| Formula | Symmetry | System | Functional | Result |
|---|---|---|---|---|
| Pd2AsTe | P21/c, monoclinic | Sn at the As position (SnAs), 1 out of 8 | r2SCAN meta-GGA | energy of substitution -0.42 eV |
| silver(I) tellurite (Ag2TeO3) | P21/c, monoclinic | (001) face, 10.8 Å thick film | r2SCAN meta-GGA | mean nearest-neighbour (NN) spacing 2.023 Å; geometric slab thickness excluding atomic radii 9.421 Å; minimum distance between any two atoms 1.864 Å |
| Rh4Ni | I4/m, tetragonal | (100) face, 8.8 Å thick film | r2SCAN meta-GGA | N(E) within ~0.2 eV of E_F 1.652 states/eV per atom |
| Ca3MnGa3Ge2 | P-62m | (10-10) surface, 12.0 Å film | GGA-PBEsol | total magnetic moment per atom 0.38 μB/atom |
| Sc2Co3Al | P63/mmc, hexagonal | (10-10) face, 8.7 Å thick film | GGA-PBEsol | surface energy γ 2.26 J/m^2 |
| Fr3Cu3As2 | R-3m | Sn substituting for As, 1 in 8 | r²SCAN+D3(BJ) | net μ_spin per cell 1 Bohr magnetons; largest single-site spin moment (m_max) 0.132 Bohr magnetons |
| BaCu2O2 | I41/amd, tetragonal | Ti at the Ba position (TiBa), x_Ti = 25% | PBEsol+DMFT | largest screened d-shell local moment in the paramagnetic phase 0.000 Bohr magnetons; largest instantaneous d-electron local moment 1.178 Bohr magnetons |
| TiPdNiAu | - | film, in (100) orientation,, ~8 Å thick | GGA-PBEsol | work function Φ 4.57 eV |